Computed values

Q: What does BLYP give for monoclinic Zr2SbAs3S12 (Pm, #6) (remark: doubtful)?
A: The reciprocal of the direction-averaged inverse hole effective mass is 0.975 m_0.

Q: What does PBEsol give for orthorhombic ordered In0.2Ga0.2Al0.6As (Imm2, #44)?
A: The reciprocal of the direction-averaged inverse hole effective mass is 0.164 m_0.

Q: What does LDA give for cubic barium aluminum niobate (Fm-3m, #225) (remark: doubtful)?
A: The reciprocal of the direction-averaged inverse hole effective mass is 1.006 m_0.

Task: estimate the PBE result for rhombohedral LuYO3 (R32, #155) ((11-20) in-plane biaxial strain of +1%) (remark: doubtful).
Answer: reciprocal of the direction-averaged inverse hole effective mass 2.283 m_0